First-principles data

| Formula | Symmetry | Case | Method | Remark | Surface energy [J/m2] |
|---|---|---|---|---|---|
| Al2PSb | No. 26 | (110) slab, 10.6 Å thin film | r2SCAN | - | 0.65 |
| LaPt2Zn2 intermetallic | No. 139 | (100) slab, 6.0 Å thin film | r2SCAN | - | 1.27 |
| TiPo | No. 194 | (11-20) slab, 7.4 Å thin film | r2SCAN | - | 0.50 |
| SrGeN2 | No. 14 | (001) slab, 10.5 Å thin film | r2SCAN | - | 1.28 |
| SrFe2P2 (strontium iron phosphide) | No. 139 | (101) slab, 3.6 Å thin film | HSE06 | doubtful: it includes the strain energy of another functional's geometry | 0.40 |
| Mg2La2Sb2N | No. 139 | (001) slab, 8.0 Å thin film | HSE06 | doubtful: it includes the strain energy of another functional's geometry | 0.41 |
| VCo3Ni3 intermetallic | No. 176 | (0001) slab, 10.0 Å thin film | r2SCAN | doubtful | 2.39 |
| AgAs2 (silver arsenide) | No. 14 | (110) slab, 11.9 Å thin film | PET-OMAD-S+D3(BJ) (machine-learned potential) | - | 0.97 |
| Cs3AgF4 (cesium silver fluoride) | No. 71 | (100) slab, 4.0 Å thin film | r²SCAN+rVV10 | - | 0.28 |
| NbW2Mo intermetallic | No. 71 | (010) slab, 4.5 Å thin film | r²SCAN+SOC | - | 3.08 |
| CdGa2HfO6 (cadmium gallium hafnium oxide) | No. 164 | (11-20) slab, 6.8 Å thin film | PBEsol | - | 0.88 |
| VMo6 intermetallic | No. 166 | (10-11) slab, 7.5 Å thin film | HSE06 | doubtful: it includes the strain energy of another functional's geometry | 3.55 |
| Ag3PTe4 | Pmn21 | (100) surface, 4.3 Å film | HSE03 | doubtful: it includes the strain energy of another functional's geometry | 0.31 |
| gallium antimonide (GaSb) | No. 136 | (001) slab, 8.7 Å thin film | PBEsol | - | 0.46 |
| Ba2Y2Ge2O | No. 139 | (100) slab, 4.6 Å thin film | r²SCAN+D3(BJ) | doubtful: it includes the strain energy of another functional's geometry | 0.93 |
| TiCu2Ga | Fm-3m | (110) surface, 6.3 Å film | PBEsol | - | 1.85 |